Q: What does hybrid DFT (HSE06) give for H interstitial near the nitrided SiO2/4H-SiC interface on the polar faces (nitrided SiO2/4H-SiC(000-1) interface 2 (C face), 0.2 Å into the a-SiO2, bound to 1 N in the +1 charge state and 1 C in the -1 state) (remark: one site in one model; includes a wider rearrangement of the stack; its rebonding leaves an atom further out short of a bond; this method missed its lab check)?
A: The effective U for charge state 0 is -0.29 eV.

Q: What does r²SCAN+rVV10 give for a Ti atom (in Cl3Ti; bonded to 3 Cl, and to As of the surface) of the adsorbed product of the step TiCl4 → TiCl3* + Cl* on pristine GaAs (110) facet (0.74 nm⁻² coverage) (remark: the product may have lower forms)?
A: The smallest bonded Ti–Cl distance is 2.16 angstrom, the longest Ti–Cl bond length is 2.22 angstrom, the r(Ti_ads–As_surf) is 2.46 angstrom and the height h above the top non-H atom of the adsorbate-free slab is 1.7 angstrom.

Q: What does PBE0-D3(BJ)//ωB97X-D3(BJ) give for the protonolysis reaction RhClF2(g) + HF(g) → RhF3(g) + HCl(g) (remark: the same calculation in ωB97M-V missed its lab check on transition metals' reaction enthalpies)?
A: The 298 K reaction enthalpy is 89.7 kJ/mol.

Q: What does r²SCAN ΔSCF on r²SCAN+rVV10 geometries give for a surface In atom (bonded to 3 O, and to N of the adsorbate; 1.0 Å below the adsorbate-free surface's top heavy atom) beside the adsorbed product of the step Hf(NMe2)3* → Hf(NMe2)2* + NMe2* (earlier: Hf(NMe2)4 dissociates at its bond to NMe2) on clean amorphous InGaZnO4 surface (0.86 nm⁻² coverage) (remark: its lab check passed, but had no case like this; one small patch, and a learned potential made the glass; the product may have lower forms)?
A: The EB(In 3d5/2) − EB(substrate In 3d5/2) is -0.08 eV, the ΔBE_initial(In 3d5/2) vs. substrate peak is -0.09 eV and the final-state contribution to the In 3d5/2 core-level shift relative to the substrate peak is 0.01 eV.